DFT results

Au6PdHg [I4/mmm]; SCAN (remark: doubtful); mean density of states in a window of roughly ±0.2 eV centred on E_F 0.313 states/eV per atom
AgPdSc [I4mm]; HSE06 hybrid DFT; mean density of states in a window of roughly ±0.2 eV centred on E_F 0.493 states/eV per atom; Fermi-surface average of v_F 5.264 10⁵ m/s
Ta2Si [P-3m1], -2% biaxial strain in the (10-10) plane; r2SCAN meta-GGA; mean density of states in a window of roughly ±0.2 eV centred on E_F 0.366 states/eV per atom; Fermi-surface average of v_F 5.191 10⁵ m/s; strain energy 6.733 meV atom⁻¹; avg. in-plane stress (+ = tension) -3.227 GPa
SnCu4 [I4/m]; HSE06 hybrid DFT; mean density of states in a window of roughly ±0.2 eV centred on E_F 0.177 states/eV per atom
Y3As2Bi [P-3m1], biaxially strained by +1.6% in the (0001) plane; DFT-LDA; mean density of states in a window of roughly ±0.2 eV centred on E_F 0.187 states/eV per atom
Mo6Ta2TiZr [Amm2], (001)-plane biaxial strain: -1.5%, cell clamped out of plane; HSE06 hybrid DFT; mean density of states in a window of roughly ±0.2 eV centred on E_F 0.658 states/eV per atom
GaZnTaHf [I-4m2]; HSE06 hybrid DFT; mean density of states in a window of roughly ±0.2 eV centred on E_F 0.437 states/eV per atom; Fermi-surface average of v_F 5.637 10⁵ m/s
Al2TaHf [Cmmm]; BEEF-vdW; mean density of states in a window of roughly ±0.2 eV centred on E_F 0.561 states/eV per atom; Fermi-surface average of v_F 5.020 10⁵ m/s; orientationally averaged unscreened plasma frequency 5.462 eV; direction-averaged resistivity scaling figure of merit (ρ_0λ) 10.21 10⁻¹⁶ Ω m²
β-Sn [I4_1/amd], ε = +1% along [001], all other strain components zero; r2SCAN-L; mean density of states in a window of roughly ±0.2 eV centred on E_F 0.489 states/eV per atom; Fermi-surface average of v_F 12.03 10⁵ m/s; strain energy 0.571 meV atom⁻¹; uniaxial tensile stress (negative in compression) 0.695 GPa
CaLa2SiN [P4/mmm]; HSE06 hybrid DFT; mean density of states in a window of roughly ±0.2 eV centred on E_F 0.329 states/eV per atom; polycrystalline shear modulus in the Voigt-Reuss-Hill approximation 50.74 GPa; aggregate Young's modulus Y (VRH) 124.3 GPa; single-crystal elastic constant C11 164.0 GPa; single-crystal elastic constant C12 37.40 GPa; single-crystal elastic constant C13 35.60 GPa
VWSi2C4 [P3m1], on the lattice of HfWSi2C4; AM05; mean density of states in a window of roughly ±0.2 eV centred on E_F 0.409 states/eV per atom
InGa3Ba [I4mm]; DFT-LDA; mean density of states in a window of roughly ±0.2 eV centred on E_F 0.333 states/eV per atom